DFT results

NaLiCuPS4 (space group I-4), +1.6% equibiaxial strain in (001), other strain components zero by DFT-HSE06 -> calculated band gap 3.26 eV
In2CuAg (space group Pm) by DFT-HSE06 -> calculated band gap 0.00 eV
MgHfO3 (space group R-3) by DFT (LDA) -> calculated band gap 4.91 eV
MgPb3S4 (space group C2/m) by DFT-HSE06 -> calculated band gap 1.27 eV
AuCu6Si (space group P-6m2) by DFT-r2SCAN -> calculated band gap 0.00 eV
Zn2GeO4 (space group I-42m) by DFT-PBEsol -> calculated band gap 2.00 eV; vs experiment: Zn2GeO4 (R-3): band gap 4.68 eV
V6Mo3ZnRu2 (space group Immm) by DFT-r2SCAN -> calculated band gap 0.00 eV
Rh2NiCu4 (space group I4/mmm), on the lattice of Rh2NiZn4 by HISS -> calculated band gap 0.00 eV